Simulation summary

Within r²SCAN, LaPrMn4Si4 in P4/mmm is found to have a crystallographic density Dx of 5.55 g/cm³, an energy above the lowest-energy combination of other phases of -1 meV/atom and a density of states at the Fermi energy of 0.48 per eV per atom.
As measured, Sc4Rh7Ge6 (Im-3m) has a density of 8.269 g/cm³ (U4Re7Si6 type, 293 K). Within r²SCAN, Sc4Rh7Ge6 in Im-3m is found to have a crystallographic density Dx of 8.28 g/cm³, an energy above the lowest-energy combination of other phases of -62 meV/atom, a cohesive energy of the solid of 5.54 eV per atom and a density of states at the Fermi energy of 0.44 per eV per atom.
Within r²SCAN, tetragonal Ag2MgGeS4 in P-42m is found to have a crystallographic density Dx of 4.09 g/cm³, an energy above the lowest-energy combination of other phases of 35 meV/atom and a cohesive energy of the solid of 3.51 eV per atom.
Within r²SCAN, orthorhombic Ca2HfO4 in Pbam is found to have a crystallographic density Dx of 5.85 g/cm³, an energy above the lowest-energy combination of other phases of 3 meV/atom and a cohesive energy of the solid of 6.67 eV per atom.
tetragonal Hf4NiSi in P4/mcc was studied in r²SCAN, where its crystallographic density Dx equals 12.16 g/cm³, its energy above the lowest-energy combination of other phases equals 40 meV/atom, its cohesive energy of the solid equals 6.32 eV per atom and its density of states at the Fermi energy equals 0.73 per eV per atom.
monoclinic SiTeS in C2/m was studied in r²SCAN, where its crystallographic density Dx equals 3.12 g/cm³, its energy above the lowest-energy combination of other phases equals 29 meV/atom and its cohesive energy of the solid equals 3.70 eV per atom.
In experiments on ZnTe (F-43m), the density is 5.7 g/cm³ (300 K). In experiments on ZnTe (ZnS type, F-43m), the cohesive energy is 109 kcal/mol, or 2.36 eV per atom (atomization enthalpy at 298 K, thermochemical cycle). Within r2SCAN+rVV10, hexagonal zinc telluride in P6422 is found to have a crystallographic density Dx of 6.29 g/cm³, an energy above the lowest-energy combination of other phases of 141 meV/atom and a cohesive energy of the solid of 2.49 eV per atom.
Within r²SCAN, cubic Cu3Ni4ScO12 in Im-3 is found to have a crystallographic density Dx of 6.14 g/cm³, an energy above the lowest-energy combination of other phases of 41 meV/atom, a cohesive energy of the solid of 4.65 eV per atom and a density of states at the Fermi energy of 0.18 per eV per atom.
Within r²SCAN, TbPtCdIn4 in P4/mmm is found to have a crystallographic density Dx of 9.59 g/cm³ and a density of states at the Fermi energy of 0.276 per eV per atom.
Experimentally, Fe4N (Pm-3m) has a density of 7.21 g/cm³ (roaldite, γ'). Within r²SCAN, roaldite (tetrairon mononitride) is found to have a crystallographic density Dx of 7.23 g/cm³, an energy above the lowest-energy combination of other phases of 23 meV/atom, a cohesive energy of the solid of 4.75 eV per atom and a density of states at the Fermi energy of 0.48 per eV per atom.
Within r²SCAN, hexagonal ScFe3B2 in P6/mmm is found to have a crystallographic density Dx of 6.06 g/cm³, an energy above the lowest-energy combination of other phases of 158 meV/atom, a cohesive energy of the solid of 5.36 eV per atom and a density of states at the Fermi energy of 0.41 per eV per atom.
tetragonal Cr4Al in I4/m (spin polarisation off) was studied in r²SCAN, where its crystallographic density Dx equals 6.60 g/cm³, its cohesive energy of the solid equals 3.38 eV per atom and its density of states at the Fermi energy equals 0.61 per eV per atom.
orthorhombic C3O6N8 in P21212 was studied in r2SCAN+D4, where its crystallographic density Dx equals 1.95 g/cm³ and its energy above the lowest-energy combination of other phases equals 931 meV/atom.
Within r²SCAN, tetragonal BaYMn4P4 in P4/mmm is found to have a crystallographic density Dx of 5.14 g/cm³, an energy above the lowest-energy combination of other phases of 97 meV/atom, a cohesive energy of the solid of 4.23 eV per atom and a density of states at the Fermi energy of 0.29 per eV per atom.
In experiments on Ti3SnC2 (P63/mmc), the density is 5.95 g/cm³ (theoretical density from lattice parameters). Within r²SCAN, Ti3SnC2 MAX phase is found to have a crystallographic density Dx of 5.97 g/cm³, an energy above the lowest-energy combination of other phases of -16 meV/atom, a cohesive energy of the solid of 6.32 eV per atom and a density of states at the Fermi energy of 0.33 per eV per atom.
Within r²SCAN, monoclinic RbNaCdO2 in C2/c is found to have a crystallographic density Dx of 4.68 g/cm³, an energy above the lowest-energy combination of other phases of -16 meV/atom and a cohesive energy of the solid of 3.03 eV per atom.